With DFT (r2SCAN), we obtain for PdIrVS4 [Imma] an average Bader volume per Pd atom of 19.2 Å³, an average Bader volume per Ir atom of 15.6 Å³, an average Bader volume per V atom of 9.5 Å³ and an average Bader volume per S atom of 19.6 Å³.
With DFT (r2SCAN), we obtain for TbAu2Si2 [I4/mmm] an average Bader volume per Tb atom of 17.3 Å³, an average Bader volume per Au atom of 21.6 Å³ and an average Bader volume per Si atom of 15.6 Å³.
With DFT (r2SCAN), we obtain for PtInGe [#166] a λ$_{dip}$ (reflectance) of 540 nm and a R at the reflectance dip of 50 %.
Calculations on Sr$_{2}$Au$_{2}$In [#15] with DFT (r2SCAN) yield an interband contribution to ε$_{2}$ at 3 eV of 4.4 and an interband contribution to ε$_{2}$ at 5 eV of 5.1.
With hybrid DFT (HSE06), we obtain for Ba$_{2}$TbOsO$_{6}$ [#225] (remark: 4f levels left out) a calculated smallest direct gap of 2.15 eV.
With DFT (r2SCAN), we obtain for InCr$_{3}$Se$_{3}$ [#176] a conduction-band effective mass of 0.82 m0.
Calculations on Y$_{2}$NiN$_{2}$ [#139] with DFT (r2SCAN) (remark: metallic, and in good metals electrons carry most of the heat) yield a Pugh's ratio B/G of 1.68, a P-wave velocity V$_{P}$ of 6.68 km/s, a transverse sound velocity of 3.85 km/s, a Debye sound velocity v$_{D}$ of 4.27 km/s, a Debye temperature of 525 K and a minimum lattice thermal conductivity of 1.4 W/m·K.
With DFT (r2SCAN), we obtain for Pd2PtZn [P4/mmm] a Pd 4d orbital occupancy per atom of 9.4, an E$_{F}$-referenced center of mass of the occupied Pd 4d partial DOS of -2.82 eV, a Pt 5d orbital occupancy per atom of 9.1, an E$_{F}$-referenced center of mass of the occupied Pt 5d partial DOS of -2.95 eV, a Zn 3d orbital occupancy per atom of 10 and an E$_{F}$-referenced center of mass of the occupied Zn 3d partial DOS of -7.09 eV.
With hybrid DFT (HSE06), we obtain for SrCu(TeO$_{3}$)$_{2}$ [#15] a calculated band gap of 3.79 eV.
Calculations on Mg$_{2}$Ni$_{3}$Sn [#166] with DFT (r2SCAN) yield a DOS(E$_{F}$) (with SOC) of 0.44 per eV per atom.
Calculations on Pt$_{2}$SeS$_{3}$ [#12] with r2SCAN+rVV10 yield a stiffness matrix element C$_{11}$ of 57.2 GPa, a stiffness matrix element C$_{12}$ of 35.2 GPa, a stiffness matrix element C$_{13}$ of 49.0 GPa, a stiffness matrix element C$_{22}$ of 168 GPa, a stiffness matrix element C$_{23}$ of 34.9 GPa and a stiffness matrix element C$_{33}$ of 73.9 GPa.
Calculations on Nb11W5 [Pm-3m] with DFT (r2SCAN) yield a stiffness matrix element C$_{11}$ of 312 GPa, a stiffness matrix element C$_{12}$ of 165 GPa and a stiffness matrix element C$_{44}$ of 27.0 GPa.
Calculations on MnCo2AuN [P4/mmm] with DFT (r2SCAN) yield an average partial charge on manganese by Bader partitioning of 1.12 e, an average partial charge on cobalt by Bader partitioning of 0.64 e, an average partial charge on gold by Bader partitioning of -0.94 e and an average partial charge on nitrogen by Bader partitioning of -1.46 e.
With DFT (r2SCAN), we obtain for HfTiC [#59] a bare plasma frequency ω$_{pl}$ of 3.42 eV, a Fermi velocity v$_{F}$ (rms) of 3.44 ×10⁵ m/s, an interconnect figure of merit ρλ of 16.1 ×10⁻¹⁶ Ω m², a minimum plasma energy ħω_p of 2.49 eV, a largest principal plasma frequency of 4.02 eV and a product of resistivity and electron mean free path along the most favourable axis of 12.4 ×10⁻¹⁶ Ω m².
Calculations on HfAu4Al2 [R-3m] with DFT (r2SCAN) yield a DOS(E$_{F}$) (with SOC) of 0.45 per eV per atom.
Calculations on Tl$_{2}$GeBr$_{4}$ [#12] with r2SCAN+rVV10 yield a Br 4p orbital occupancy per atom of 5.3 and a centroid of the occupied Br 4p PDOS (E$_{VBM}$ = 0) of -2.29 eV.